DFT results

We ran DFT (PBEsol) on an Al-on-Zn substitution in CdPdTiZn [Pmm2] (dopant: Al, 12.5%) and found that its D(E) averaged from about 0.4 eV below to about 0.4 eV above EF is 0.747 states/eV per atom. When manganese antimonide [P6_3/mmc] is calculated with DFT (r2SCAN), the D(E) averaged from about 0.4 eV below to about 0.4 eV above EF is 0.419 states/eV per atom, the spin polarisation of the electronic states near the Fermi level is 6.41 % and the largest local spin magnetic moment μ_spin is 3.459 μ_B. Experiment gives it an ordered moment of 3.3 μB (NiAs type, powder, for Mn, 293 K, magnetic form factor extrapolated to zero scattering vector, neutron diffraction). We ran DFT (PBE) on Zn substituting for Al (next to 3 Ag and 9 Al) in CoAg2Al5 [P-3m1] (1 in 20) and found that its D(E) averaged from about 0.4 eV below to about 0.4 eV above EF is 0.452 states/eV per atom, its spin polarisation of the electronic states near the Fermi level is -10.73 %, its total spin magnetic moment of the cell is 2.479 μ_B and its largest local spin magnetic moment μ_spin is 0.660 μ_B. When a neutral S monovacancy (next to 2 Nb and 1 W) in a sheet of NbS4W (simulation box of 36 atoms) is calculated with DFT (LDA), the D(E) averaged from about 0.4 eV below to about 0.4 eV above EF is 0.457 states/eV per atom.